| compound | space group | system | functional | remark | result |
|---|---|---|---|---|---|
| orthorhombic TaTi3C4 | Cmmm | neutral carbon vacancy (next to 2 Ta and 4 Ti), 32-atom cell | r²SCAN | - | density of states within about 0.4 eV of the Fermi energy 0.219 states/eV per atom |
| AlB2-type molybdenum diboride | - | aluminum at the molybdenum position, 1 in 8 | HSE | - | density of states within about 0.4 eV of the Fermi energy 0.330 states/eV per atom |
| trigonal RhCu2 | P-3m1 | cobalt at the rhodium position, 1 in 9 | DFT-LDA | - | density of states within about 0.4 eV of the Fermi energy 0.796 states/eV per atom; near-EF spin polarization -10.51 %; net spin magnetization integrated over the cell 1.991 μ_B; largest local spin magnetic moment μ_spin 1.420 μ_B |
| tetragonal V2CrCo | P4/mmm | - | BEEF-vdW | - | density of states within about 0.4 eV of the Fermi energy 0.985 states/eV per atom; near-EF spin polarization 26.81 %; largest local spin magnetic moment μ_spin 0.943 μ_B |
| orthorhombic SrRh2Ga2 | Cmme | - | HSE | - | density of states within about 0.4 eV of the Fermi energy 0.320 states/eV per atom |
| tetragonal Si4CGe3 | P-4m2 | neutral silicon vacancy (next to 4 Ge), 64-atom cell | r²SCAN | - | density of states within about 0.4 eV of the Fermi energy 0.081 states/eV per atom |
| hexagonal LaRh6Ge3As | P-6m2 | lead at the germanium position, 1 in 9 | rev-vdW-DF2 | - | density of states within about 0.4 eV of the Fermi energy 0.418 states/eV per atom |
| monoclinic Ba2AlTe4 | P2_1/m | - | r²SCAN | doubtful | density of states within about 0.4 eV of the Fermi energy 0.030 states/eV per atom |
| hexagonal ordered SrZnGe0.5Sn0.5 | P-6m2 | silicon at the germanium position, 1 in 4 | SOGGA | - | density of states within about 0.4 eV of the Fermi energy 0.322 states/eV per atom |
| trigonal Ta5WAl2C4 | P-3m1 | neutral carbon-on-aluminum antisite defect, 48-atom cell | GGA-PBEsol | - | density of states within about 0.4 eV of the Fermi energy 0.310 states/eV per atom |
| tetragonal CaGa3Al | I4mm | neutral aluminum vacancy, 25-atom cell | r²SCAN | - | density of states within about 0.4 eV of the Fermi energy 0.305 states/eV per atom |
| trigonal ordered NbWS0.5Te3.5 | P3m1 | antimony at the sulfur position, 1 in 4 | rVV10 | - | density of states within about 0.4 eV of the Fermi energy 0.564 states/eV per atom |
| tetragonal yttrium tetraboride | P4/mbm | bismuth at the yttrium position, 1 in 8 | GGA-PBEsol | - | density of states within about 0.4 eV of the Fermi energy 0.114 states/eV per atom |
| rock-salt HfN | Fm-3m | Cd substituting for Hf, 12.5% Cd | DFT-LDA | - | density of states within about 0.4 eV of the Fermi energy 0.286 states/eV per atom |
| orthorhombic Nb4AlC2 | Cmcm | - | optB88-vdW | - | density of states within about 0.4 eV of the Fermi energy 0.434 states/eV per atom |
| orthorhombic Zr5Ga2Sb | Fmmm | neutral gallium-on-antimony antisite defect, 32-atom cell | GGA-PBEsol | - | density of states within about 0.4 eV of the Fermi energy 1.143 states/eV per atom |
| SnSb3 | Pmm2 | neutral H interstitial, 32-atom cell | HSE | - | density of states within about 0.4 eV of the Fermi energy 0.333 states/eV per atom |
| Si4C3Ge | Amm2 | neutral Ge vacancy, 32-atom cell | r²SCAN | - | density of states within about 0.4 eV of the Fermi energy 0.103 states/eV per atom |
| orthorhombic In4GeS3 | Pmmn | - | HSE | - | density of states within about 0.4 eV of the Fermi energy 0.214 states/eV per atom |
| monoclinic Sb2AsS2 | C2/m | ruthenium at the antimony position (3-fold site), 1 in 12 | rVV10 | doubtful: the moment doesn't fit the electron count, so bands are partly filled on this k-mesh | density of states within about 0.4 eV of the Fermi energy 0.254 states/eV per atom; near-EF spin polarization -12.77 %; net spin magnetization integrated over the cell 0.847 μ_B; largest local spin magnetic moment μ_spin 0.414 μ_B |
| tetragonal TiMoCu | P4/nmm | tantalum at the titanium position, 1 in 8 | HSE | - | density of states within about 0.4 eV of the Fermi energy 0.385 states/eV per atom |
| monoclinic RhSn4 | C2/m | neutral tin vacancy, 30-atom cell | r²SCAN | - | density of states within about 0.4 eV of the Fermi energy 0.434 states/eV per atom |
| tetragonal ytterbium nickel borocarbide | I4/mmm | iron at the nickel position, 25% Fe | HSEsol | - | density of states within about 0.4 eV of the Fermi energy 0.355 states/eV per atom |
| rhombohedral Zr3Pt4 | R-3 | aluminum at the platinum position (site 1 of 3), 1 in 16 | GGA-PBEsol | - | density of states within about 0.4 eV of the Fermi energy 0.638 states/eV per atom |